{"formula": "hydroxylated (001) surface of monoclinic HfO2 with 7.6 bridging OH groups per nm²", "case": "O atom (bonded to H and C, and to Hf of the surface; donating an H bond to O) of intact adsorbed iPrOH, at a coverage of 0.95/nm²", "xc": "HSE06 ΔSCF on r2SCAN+rVV10 geometries", "remark": "its lab check passed, but had no case like this", "core-level O 1s binding energy (from the vacuum level of the adsorbate-free surface, calibrated to one measured line) [eV]": 538.37, "core-level O 1s binding-energy shift (relative to the substrate's own line) [eV]": 3.06}
{"formula": "tungsten carbide", "sg": "P-6m2", "case": "Sb diffusion by exchange with a vacancy, C-site species + V_C pair, chemical-potential range cut off by elemental precipitation or spontaneous vacancies, stability against other compounds not imposed", "xc": "RPBE on r2SCAN geometries", "remark": "the same calculation in r2SCAN missed its lab check; diffusion in real samples may be far faster", "activation energy of diffusion with equilibrium vacancies (W-rich) [eV]": 5.63, "activation energy of diffusion with equilibrium vacancies (C-rich) [eV]": 6.04}